Calculated properties

La4 Mo1 S2 Se1 Te8 (space group Cm, monoclinic)
functional: rev-vdW-DF2
remark: doubtful
electronic density of states near the Fermi level (within about 0.4 eV): 0.474 states/eV per atom

Cs2Li2CdHgSe4 (space group C222)
functional: DFT (LDA)
remark: doubtful: it includes the strain energy of another functional's geometry
ΔH_mix relative to CsLiHgSe2 (I-4m2) and CsLiCdSe2 (I-4m2): 0.318 meV atom⁻¹

Cu5 Ta1 (space group P4/mmm, tetragonal), (110) face, thickness t = 5.7 Å
functional: hybrid DFT (HSE06)
work function Φ: 4.33 eV

Mn1 Rh3 Zn4 (space group P4/mmm, tetragonal), neutral Rh vacancy (V_Rh) (8-fold site), 32-atom supercell
functional: DFT (r2SCAN)
electronic density of states near the Fermi level (within about 0.4 eV): 0.399 states/eV per atom
degree of spin polarisation around EF: -18.17 %
net magnetic moment of the simulation cell (spin only): 16.44 μ_B
highest spin magnetic moment among all atomic sites: 3.997 μ_B

Ge1 Sc5 Te4 (space group I4/m, tetragonal), (110) face, thickness t = 12.9 Å
functional: HSE12s+SOC
calculated bandgap energy: 0.00 eV

rock-salt plutonium antimonide, (110) face, thickness t = 10.9 Å
functional: DFT (PBEsol)
⟨dNN⟩: 3.040 angstrom
distance between the top and bottom atomic planes of the slab: 8.814 angstrom
minimum distance between any two atoms: 2.999 angstrom

Sc5In3N8 (space group Pmmm), neutral In vacancy (site 3 of 3), 32-atom cell, from the pure elements
functional: DFT (PBEsol)
remark: doubtful
energy of formation: 4.49 eV

Sc3NiGa2Al3 (space group P31m)
functional: mBEEF
electronic density of states near the Fermi level (within about 0.4 eV): 0.310 states/eV per atom

Ag6 Au5 Cu1 (space group Immm, orthorhombic), (001) face, thickness t = 12.0 Å
functional: rev-vdW-DF2
work function Φ: 4.91 eV

Au4 Cu4 Ge1 (space group I4/mmm, tetragonal), (001) face, thickness t = 5.7 Å
functional: HISS
work function Φ: 4.61 eV

Mo1 Te8 Ti2 W1 (space group P-6m2, hexagonal)
functional: MS-PBEl
electronic density of states near the Fermi level (within about 0.4 eV): 0.332 states/eV per atom

Ca1 Mg1 O2 (space group Pmmn, orthorhombic)
functional: rigid-ion Morse (force field)
volume: 11.6 Å^3/atom

La4 Sc1 (space group I4/mmm, tetragonal)
functional: r2SCAN+SOC
calculated bandgap energy: 0.00 eV

Cd2 O1 S1 (space group Cmc21, orthorhombic), (110) face, thickness t = 10.5 Å
functional: r2SCAN+SOC
remark: doubtful: the cells may differ in a second way, such as a distortion that only some of them made, so their differences needn't come from the stated change
CBM depth below vacuum: 4.75 eV

1T-palladium diselenide (space group P-3m1, trigonal)
functional: r2SCAN+D3(BJ)
formation enthalpy: -0.32 eV per atom

rutile (titanium(IV) oxide), Sr-on-Ti substitution (Sr_Ti), on 1 of 16 sublattice sites
functional: DFT (PBEsol)
remark: doubtful: the moment doesn't fit the electron count, so bands are partly filled on this k-mesh
net magnetic moment of the simulation cell (spin only): 0.889 μ_B
highest spin magnetic moment among all atomic sites: 0.472 μ_B

Cs2 I6 Ta1 (space group Fm-3m, cubic), (111) face, thickness t = 6.6 Å
functional: DFT (r2SCAN)
surface energy σ: 0.07 J/m²

Bi1 O8 Pd6 (space group Fm-3m, cubic), neutral O vacancy (V_O), 30-atom supercell
functional: DFT (r2SCAN)
electronic density of states near the Fermi level (within about 0.4 eV): 0.216 states/eV per atom

Pd6 Sn2 Te1 (space group P-62m, hexagonal)
functional: vdW-DF-cx
electronic density of states near the Fermi level (within about 0.4 eV): 0.363 states/eV per atom

barium fluosilicate (space group Fm-3m, cubic), (110) face, thickness t = 6.0 Å
functional: DFT (PBEsol)
ionization potential (IP): 7.93 eV

trimagnesium dibismuthide (space group R-3c, rhombohedral), (0001) face, thickness t = 8.6 Å
functional: hybrid DFT (HSE06)
CBM depth below vacuum: 3.27 eV

N7 Ti2 Zr5 (space group I4/mmm, tetragonal)
functional: hybrid DFT (HSE06)
bulk modulus: 273 GPa

Cu2 Ge1 Mn1 S4 (space group I-42m, tetragonal), Cd-on-Cu substitution (Cd_Cu), on 1 of 8 sublattice sites
functional: hybrid DFT (HSE06)
remark: doubtful: the moment doesn't fit the electron count, so bands are partly filled on this k-mesh
calculated widest band gap in the vicinity of the Fermi level: 1.227 eV
calculated ε(lowest unoccupied) − ε(highest occupied): 0.000 eV
net magnetic moment of the simulation cell (spin only): 19.25 μ_B
highest spin magnetic moment among all atomic sites: 4.406 μ_B
observed: undoped Cu2 Ge1 Mn1 S4 (Pmn21): band gap = 1.9 eV

Ba3 Br1 In1 Se4 (space group Fmmm, orthorhombic), S-on-Br substitution (S_Br), on 1 of 4 sublattice sites
functional: DFT (PBEsol)
calculated widest band gap in the vicinity of the Fermi level: 2.202 eV
calculated ε(lowest unoccupied) − ε(highest occupied): 0.000 eV